First-principles data

MnCo$_2$S$_4$ (Fd-3m, no. 227) | DFT-r2SCAN | formation enthalpy -0.68 eV atom⁻¹